Computed values

r²SCAN+rVV10 gives MgNiFeSnSe4 (#63) a density of 5.51 g cm⁻³, an energy relative to the most stable decomposition products of 87 meV atom⁻¹, a cohesive energy (E_coh) of 3.83 eV/atom and a Fermi-level density of states of 0.40 per eV per atom. r²SCAN+rVV10 gives FeSc2TaS6 (F222) a density of 4.41 g cm⁻³, an energy relative to the most stable decomposition products of 113 meV atom⁻¹, a cohesive energy (E_coh) of 5.50 eV/atom and a Fermi-level density of states of 0.20 per eV per atom.